Task: estimate the SevenNet-0 (machine-learned potential) result for CuGePSe [R3m, No. 160].
Answer: heat of formation -0.2 eV atom⁻¹